{"formula": "hcp Al", "sg": "P63/mmc", "case": "neutral H interstitial, 36-atom cell", "xc": "GGA-PBEsol", "density of states N(E) averaged over approximately EF ± 0.4 eV [states/eV per atom]": 0.404}